DFT results

Compound, Symmetry, Case, Functional, Remark, Result
alpha-Al2O3, -, "Cl incorporated on the O sublattice adjacent to Ga incorporated on the Al sublattice, charge +2, spin 1/2, about C1 symmetry, nucleus: O with 4 Al at 1.90 to 2.10 Å, 2.34 Å from the atom with the most spin", hybrid DFT (HSE06), -, net p spin on the atom (in its PAW sphere) 0.275 electrons
"Rh(111) slab, initially bare, with Cl surface coverage of 1.3 atoms per square nanometre", -, "removal of one surface atom as Rh(g), 0.75 nm² cell", rev-vdW-DF2//r2SCAN+rVV10, not checked against measurements; an upper bound; its electronic state is in doubt; r2SCAN+rVV10's magnetism here may be an artefact, "removal energy (at the easiest site found, with any ligands taken from the surface) 7.26 eV"
HfO2/SiO2/(110) Si heterostructure, -, Hf atom (bonded to 5 O at 2.00 to 2.18 Å and 1 H at 2.04 Å; bonded to the added H; 4.0 Å into the amorphous HfO2 from the SiO2/HfO2 interface nearest the channel's lower face) at interstitial H (charge -1; 3.7 Å into the amorphous HfO2 from the SiO2/HfO2 interface nearest the channel's lower face) in a stack, PBEsol ΔSCF on HSE06 geometries, atoms' shifts narrowly missed their lab check; one small model of the interface; includes a wider rearrangement of the stack; a final state kept from drawing electrons into an empty level; the frozen core made Hf's shifts 21% too large in test molecules, core-level Hf 4f binding-energy shift (relative to the mean line inside the amorphous HfO2 without the defect) -0.21 eV; initial-state part of the Hf 4f shift (relative to the mean line inside the amorphous HfO2 without the defect) -0.14 eV; final-state (screening) part of the Hf 4f shift (relative to the mean line inside the amorphous HfO2 without the defect) -0.07 eV
molybdenite (MoS2), "P63/mmc, no. 194", "F incorporated on the S sublattice adjacent to O incorporated on the S sublattice, 2H polytype, at the measured lattice, charge +1, C3v symmetry", DFT (r2SCAN), -, mean distance from O to 3 Mo neighbours (for the defect's O) 2.036 Å; mean distance from F to 3 Mo neighbours (for the defect's F) 2.213 Å; net spin moment 0 μB
amorphous In-Zn mixed oxide with a molar In-to-Zn ratio of 1:5, -, "O atom (bonded to 4 Zn; 2.69 Å from the defect) at two interstitial H from a split H2 (charge 0; as one H on metal and a hydroxyl; the metals nearest to either H are Zn at 1.7 Å, Zn at 1.7 Å, Zn at 2.3 Å, Zn at 2.4 Å and Zn at 2.6 Å)", LAK on r2SCAN geometries, such values missed their lab check; a learned potential made the glass, quadrupole coupling C_Q of ¹⁷O 2.54 MHz
zincblende GaAs, -, "Au incorporated on the Ga sublattice, charge +1, spin 3/2, about C3v symmetry", r2SCAN on HSE06 geometries, the ground state is unsure, net spin on all the As atoms 2.19 electrons; net spin on all the Au atoms 0.42 electrons; net spin on all the Ga atoms 0.38 electrons
clean AlN(11-20) slab, -, "reaction Zn(C2H5)2(g) → ZnC2H5* + C2H5* (dissociative adsorption; ZnC2H5 goes to the N atom and C2H5 to the Al atom) at two bonded surface atoms (bare Al and bare N), 1.07 nm² cell", rev-vdW-DF2//r2SCAN+rVV10, not checked against measurements, adsorption energy before reaction (negative if bound) -1.91 eV
decomposition of surface-bound Si2Cl6 to surface-bound SiCl2SiCl3 and Cl on Si-terminated PtSi(011) (b < a < c) bearing an Pt precoverage of 17.7 per nm², -, 1.58 nm² cell, rev-vdW-DF2, this method missed its lab check on clean surfaces' barriers; it binds differently on the clean surface, "energy of the transition state less that on the clean surface, both relative to the gas -0.52 eV"
the reaction Mo(cyclo[C(CH2)CHCHCHCHCH])(PhMe)* → Mo(PhMe)* + cyclo[C(CH2)CHCHCHCHCH]* on Mo(110) precovered with 9.1 O per nm², -, 1.75 nm² cell, r2SCAN+rVV10//rev-vdW-DF2, this method puts whole depositions too far uphill, reaction energy (each species adsorbed separately) -0.81 eV
amorphous InGaZnO4 of low density (5.24 g/cm³), -, "O atom (bonded to 2 In and 2 Zn; 3.01 Å from the defect) at an O vacancy with one H 3.9 Å away (charge -1; as H on metal; the missing O was bonded to 2 In and 1 Ga; the metals nearest to the vacant site are In at 1.6 Å, In at 2.0 Å, In at 2.9 Å, In at 3.5 Å and Ga at 3.5 Å)", DFT (r2SCAN), "not checked against measurements; a learned potential made the glass; metals trap two of the electrons, and in HSE06 such forms are almost never as stable as charge +1; without the cell's charged background, about 0.2 eV higher per unit of positive charge; with the core hole its sign may differ", initial-state O 1s binding-energy shift (relative to its element's mean in the defect-free film) 0.38 eV; initial-state O 1s binding-energy shift (relative to the same atom without the defect) -0.08 eV
amorphous In-Ga-Zn oxide (In:Ga:Zn = 1:2:1), -, "Ga atom (bonded to 4 O; 3.50 Å from the defect) at an O vacancy (charge +2; the missing O was bonded to 1 In and 2 Zn; nearest metals Zn at 2.0 Å, In at 2.0 Å, Zn at 2.1 Å, Ga at 3.5 Å and In at 3.7 Å)", HSE06 on r2SCAN geometries, "such values missed their lab check; a learned potential made the glass; includes a lasting rearrangement of the glass; the sign means little, as η is near 1", quadrupole coupling C_Q of ⁷¹Ga 19.6 MHz
short-circuited Ru/wz-AlN/Ru heterostructure with all layers (0001)-oriented, -, "8 cation planes thick, hcp Ru strained to fit the film, abrupt single-domain model, with 1 N added for each outermost cation at its top interface, at the bottom electrode", TASK on r2SCAN+rVV10 geometries, the same calculation in r2SCAN+rVV10 missed its lab check; includes any change in the interface's bonding, change in the electron barrier on polarization switching (pointing away from the electrode minus toward it) -0.05 eV